We ran r²SCAN on an O atom (bonded to 3 In at 2.08 to 2.14 Å) in a-InGaZnO4 (non-defective cell, melt-quench realization 4) (remark: such values missed their lab check; a learned potential made the glass) and found that its electric quadrupole coupling constant C_Q of the O-17 nucleus is 4.62 MHz and its electric field gradient asymmetry parameter is 0.54.